Computed values

## clean a-InGaZnO₄ slab, surface Ga atom (bonded to 3 O, and to Co of the adsorbate; 1.9 Å below the adsorbate-free surface's top heavy atom) beside intact adsorbed CoCp(CO)2, coverage 0.86 per nm²
r2SCAN on r2SCAN+rVV10 geometries results
remark: one small patch, and a learned potential made the glass; a bond of the surface opens
initial-state Bader charge of Ga (no core hole): 1.48 e
q_Bader(Ga) with the core hole (hole charge included): 1.68 e

## GaN(10-10), with one OH on each top Ga and one H on each top N, surface Ga atom (bonded to O and 3 N; 1.7 Å below the surface's top heavy atom; one of 6 alike)
r2SCAN on r2SCAN+rVV10 geometries results
initial-state Bader charge of Ga (no core hole): 1.70 e
q_Bader(Ga) with the core hole (hole charge included): 2.05 e

## cubic gallium monoarsenide, missing As atom adjacent to As-site C, charge +2
r²SCAN results
net Bader charge of one gallium atom located 4.8 Å from the centre of the defect: 0.61 e
average Bader charge of 4 As atoms 5.2 Å from the defect center: -0.67 e
average Bader charge of 3 As atoms 5.4 Å from the defect center: -0.65 e
net Bader charge of one arsenic atom located 5.9 Å from the centre of the defect: -0.66 e
net Bader charge of one arsenic atom located 6.1 Å from the centre of the defect: -0.66 e

## clean β-Ga₂O₃(010) surface, surface Ga atom (bonded to 3 O, and to O of the adsorbate; 0.1 Å below the adsorbate-free surface's top heavy atom; Ga-O 1.81 to 1.87 Å, Ga-adsorbate O 1.87 Å) beside reacted acetic acid (split into C2H3O2 (on Ga) and H (on O)), coverage 0.73 per nm²
r2SCAN on r2SCAN+rVV10 geometries results
remark: the surface is metastable, as it has a lower form; other products may be lower
initial-state Bader charge of Ga (no core hole): 1.93 e
q_Bader(Ga) with the core hole (hole charge included): 2.33 e